baddeleyite-type HfO₂, Br_O defect, charge +2, spin 1/2, on the O site with 3 Hf at a mean 2.08 Å, about C1 symmetry, nucleus: Hf with 7 O at 2.06 to 2.31 Å and 1 Br at 2.86 Å, 2.17 Å from the atom with the most spin | r2SCAN on HSE06 geometries (remark: this charge is never the stable one; the isotropic part lacks core polarization) | isotropic hyperfine coupling constant of ¹⁷⁷Hf: -10.7 MHz | axial part (A∥ − A_iso)/2 of the ¹⁷⁷Hf hyperfine tensor: -0.43 MHz
HfZrO₄ (Pc), (Sr_Hf–F_O) defect complex, polar orthorhombic phase, Hf and Zr in alternate (001) planes, charge 0, spin 1/2, on the O site with 2 Hf and 1 Zr at a mean 2.11 Å, about C1 symmetry, nucleus: Hf with 7 O at 2.01 to 2.25 Å, 2.19 Å from the atom with the most spin | DD-PBE0 on HSE06 geometries (remark: this charge is never the stable one; the defect's images may have set the spin's place; the isotropic part lacks core polarization) | isotropic hyperfine coupling constant of ¹⁷⁷Hf: -23.0 MHz | axial part (A∥ − A_iso)/2 of the ¹⁷⁷Hf hyperfine tensor: -0.71 MHz